Calculated properties

Q: What does harmonic transition-state theory on optB88-vdW//rev-vdW-DF2 give for the reaction Rh(C2H4)2(acac)* + H* → Rh(C2H4)2* + Hacac* on Rh(111) precovered with 10.2 H per nm² (1.57 nm² cell, Hacac: acetylacetone (enol), acac: acetylacetonate) (remark: the same calculation in rev-vdW-DF2 missed its lab check on clean surfaces' barriers; only an estimate, as no saddle converged; may be too fast, as any rise to the separated fragments isn't counted)?
A: The log10(kf/s⁻¹) at 200 °C, per site at unit coverages is 4.3, the log10(kf/s⁻¹) at 300 °C, per site at unit coverages is 6.3 and the log10(kf/s⁻¹) at 400 °C, per site at unit coverages is 7.6.

Q: What does ωB97X-D3(BJ) give for the product adduct in the gas-phase ligand-exchange reaction of Hf(CH3O)2(CH3)2 with Al(CH3)3 to give Hf(CH3O)(CH3)3 and Al(CH3O)(CH3)2 (multiplicity = 1)?
A: The r_Hf–O (bond cleaved in the reaction) is 2.17 angstrom, the Mayer bond order of the reaction's scissile Hf–O bond is 0.49, the r_Al–C (bond cleaved in the reaction) is 4.42 angstrom, the Mayer bond order of the reaction's scissile Al–C bond is 0.00, the Hf-C internuclear distance for the bond formed in going from reactants to products is 2.22 angstrom and the Mayer bond order of the Hf–C bond formed in the reaction is 1.04.